## amorphous InGaZnO4 with a low mass density of 5.53 g cm⁻³, metal atom (of those within 4 Å) whose 1s level changes most at interstitial H (charge +1)
HSE06 on r²SCAN geometries results
remark: such values missed their lab check; a learned potential made the glass; some sites aren't minima in HSE06; some sites include a lasting rearrangement of the glass
mean absolute ⁶⁷Zn NQCC (C_Q) across 13 sites where that atom is Zn: 28.0 MHz
minimum magnitude of the ⁶⁷Zn quadrupolar coupling constant C_Q over 13 sites where that atom is Zn: 10.9 MHz
highest absolute value of C_Q(⁶⁷Zn) across 13 Zn-occupied sites: 56.2 MHz
1σ scatter of absolute ⁶⁷Zn C_Q values over 13 sites occupied by Zn: 11.7 MHz

## amorphous In-Ga-Zn oxide (In:Ga:Zn = 2:1:2), metal atom (of those within 4 Å) whose 1s level changes most at interstitial H (charge +1)
r2SCAN results
remark: such values missed their lab check; a learned potential made the glass; some sites aren't minima in HSE06; some sites include a lasting rearrangement of the glass
mean absolute ⁶⁷Zn NQCC (C_Q) across 14 sites where that atom is Zn: 21.8 MHz
minimum magnitude of the ⁶⁷Zn quadrupolar coupling constant C_Q over 14 sites where that atom is Zn: 11.7 MHz
highest absolute value of C_Q(⁶⁷Zn) across 14 Zn-occupied sites: 30.9 MHz
1σ scatter of absolute ⁶⁷Zn C_Q values over 14 sites occupied by Zn: 5.7 MHz

## amorphous indium gallium zinc oxide with an atomic ratio of In:Ga:Zn = 4:1:1, metal with a share of the trapped electrons at interstitial H (charge -1; with two electrons trapped on metals)
LAK on r²SCAN geometries results
remark: such values missed their lab check; a learned potential made the glass; most sites may ionize in a larger cell; some sites include a lasting rearrangement of the glass; most sites are probably less stable than at charge +1
mean absolute ⁶⁷Zn NQCC (C_Q) across 4 sites where that atom is Zn: 30.5 MHz
minimum magnitude of the ⁶⁷Zn quadrupolar coupling constant C_Q over 4 sites where that atom is Zn: 16.5 MHz
highest absolute value of C_Q(⁶⁷Zn) across 4 Zn-occupied sites: 48.4 MHz
1σ scatter of absolute ⁶⁷Zn C_Q values over 4 sites occupied by Zn: 15.6 MHz

## amorphous InZnO_x (In/Zn = 5/1), metal atom (of those within 4 Å) whose 1s level changes most at an O vacancy (charge +2)
LAK on r²SCAN geometries results
remark: such values missed their lab check; a learned potential made the glass; some sites include a lasting rearrangement of the glass
mean absolute ⁶⁷Zn NQCC (C_Q) across 6 sites where that atom is Zn: 37.7 MHz
minimum magnitude of the ⁶⁷Zn quadrupolar coupling constant C_Q over 6 sites where that atom is Zn: 24.5 MHz
highest absolute value of C_Q(⁶⁷Zn) across 6 Zn-occupied sites: 56.1 MHz
1σ scatter of absolute ⁶⁷Zn C_Q values over 6 sites occupied by Zn: 10.5 MHz

## amorphous In-Ga-Zn oxide (In:Ga:Zn = 2:1:3), metal with a share of the trapped electrons at interstitial H (charge -1; with two electrons trapped on metals)
HSE06 on r²SCAN geometries results
remark: such values missed their lab check; a learned potential made the glass; most sites may ionize in a larger cell; some sites include a lasting rearrangement of the glass; most sites are probably less stable than at charge +1
mean absolute ⁶⁷Zn NQCC (C_Q) across 12 sites where that atom is Zn: 21.4 MHz
minimum magnitude of the ⁶⁷Zn quadrupolar coupling constant C_Q over 12 sites where that atom is Zn: 9.4 MHz
highest absolute value of C_Q(⁶⁷Zn) across 12 Zn-occupied sites: 32.7 MHz
1σ scatter of absolute ⁶⁷Zn C_Q values over 12 sites occupied by Zn: 8.7 MHz

## amorphous GaZnO_x (Ga/Zn = 5/1), metal with a share of the trapped electrons at interstitial H (charge -1; with two electrons trapped on metals)
LAK on r²SCAN geometries results
remark: such values missed their lab check; a learned potential made the glass; some sites may ionize in a larger cell; most sites include a lasting rearrangement of the glass
mean absolute ⁶⁷Zn NQCC (C_Q) across 9 sites where that atom is Zn: 23.6 MHz
minimum magnitude of the ⁶⁷Zn quadrupolar coupling constant C_Q over 9 sites where that atom is Zn: 17.1 MHz
highest absolute value of C_Q(⁶⁷Zn) across 9 Zn-occupied sites: 34.5 MHz
1σ scatter of absolute ⁶⁷Zn C_Q values over 9 sites occupied by Zn: 6.2 MHz